formula	case	method	remark	contact hyperfine parameter for O-17 [MHz]	¹⁷O hyperfine coupling A_xx (smallest-magnitude principal value) [MHz]	¹⁷O hyperfine principal value (intermediate in magnitude) [MHz]	principal ¹⁷O HFCC (largest in magnitude) [MHz]
low-density a-InGaZnO4 model with ρ = 5.53 g·cm⁻³	O atom (neighbours Zn at 1.98 Å (which has 4 O), In at 2.05 Å (4 O), In at 2.11 Å (5 O); 2.74 Å from the defect) at an O vacancy (charge +1; the missing O was bonded to 1 In and 2 Ga; nearest metals Ga at 1.7 Å, In at 1.8 Å, Ga at 2.5 Å, Zn at 3.4 Å and In at 3.4 Å)	LAK on r²SCAN geometries	not checked against measurements; a learned potential made the glass; this form is never the stable one in HSE06	-45.7	-29.7	-30.0	-77.3